DFT results

CsTlSnSe2 [C2/m] by r²SCAN+rVV10 -> formation energy from the elements -0.76 eV atom⁻¹
CuP$_2$O$_6$ [C2/c] by r2SCAN -> formation energy from the elements -1.97 eV atom⁻¹
Co2Mn0.25Nb0.75Ga [Fm-3m], random alloy by r2SCAN -> formation energy from the elements -0.31 eV atom⁻¹
CrSrF$_4$ [I4/mcm] by r²SCAN+U -> formation energy from the elements -3.50 eV atom⁻¹